Calculated properties

| compound | symmetry | system | theory | remark | defect formation energy [eV] |
|---|---|---|---|---|---|
| TiIrAl3 | No. 221 | neutral Ir vacancy (VIr), 30-atom cell, from the pure elements | PBEsol | - | 3.47 |
| Ni4AuIn | No. 216 | neutral In vacancy (VIn), 24-atom cell, from the pure elements | PET-OMat-S (machine-learned potential) | not the ground state | 2.23 |
| Y4ZnSe3 | No. 221 | neutral Se self-interstitial (Se(i)), 32-atom cell, from the pure elements | PBEsol | doubtful: the k-mesh, or the interpolation on it, may be too coarse | 0.10 |
| BaCdP2O7 | P-1 | neutral P-on-Cd antisite, 44-atom cell, from the pure elements | PBEsol | - | 2.87 |
| TiNbWAl | No. 216 | neutral Ti on the W site (TiW), 32-atom cell, from the pure elements | PET-OMAD-S (machine-learned potential) | - | 0.27 |
| Cd5HgS4Se2 | No. 156 | neutral Se self-interstitial (Se(i)), 36-atom cell, from the pure elements | HSE06 | doubtful: it includes the strain energy of another functional's geometry | 1.55 |
| Al6P3AsSb2 | No. 6 | neutral As on the Sb site (AsSb) (site 1 of 2), 24-atom cell, from the pure elements | PBEsol | - | -0.70 |
| ordered Mg0.2Cd0.2Zn0.6O | No. 8 | neutral Mg self-interstitial (Mg(i)), 30-atom cell, from the pure elements | PBEsol | - | 0.25 |
| ordered MoSe1.5Te0.5 | No. 160 | neutral Mo vacancy (VMo) (next to 6 Se), 24-atom cell, from the pure elements | MACE-MPA-0 (machine-learned potential) | doubtful: it includes the strain energy of another functional's geometry | 3.72 |
| Ga3Al4As7 | Cm | neutral Al vacancy (site 1 of 4), 28-atom cell, from the pure elements | r²SCAN+D3(BJ)-ATM | doubtful: it includes the strain energy of another functional's geometry | 4.45 |
| Ca2Pt2GaSn3 | No. 8 | neutral Ga vacancy (VGa), 32-atom cell, from the pure elements | r2SCAN | - | 1.01 |
| Ba2GeTe5 | No. 8 | neutral Te vacancy (VTe) (site 3 of 4), 32-atom cell, from the pure elements | PBEsol | - | 0.30 |